DFT results

rhombohedral Mn3FeSi4 (space group R3, rhombohedral), +4.5% shear strain between [1-100] and [0001] by LDA → net spin moment 0.35 μB per atom
tetragonal Ta2Cr2TiC5 (space group I4/mmm, tetragonal), on the lattice of Ta2W2TiC5 by LAK → net spin moment 0.50 μB per atom
rhombohedral CrMoN2 (space group R-3m, rhombohedral) by r2SCAN (remark: not the ground state) → net spin moment 0.70 μB per atom
rutile MoO2 by LDA → net spin moment 0.00 μB per atom
monoclinic Fe3CoPdNi (space group Cm, monoclinic), +2.4% uniaxial strain along [001] by PBEsol → net spin moment 1.73 μB per atom
monoclinic Fe3Pt2Pd3Ag4 (space group P2/m, monoclinic) by PBEsol (remark: not the ground state) → net spin moment 0.96 μB per atom
Mn3Co6Ga2Sn (space group P-3m1), -3.6% uniaxial strain along [0001] by RPBE → net spin moment 1.10 μB per atom
MnFeCo3Ni3 (space group R-3m), -0.75% biaxial strain in the (0001) plane by PBEsol → net spin moment 1.36 μB per atom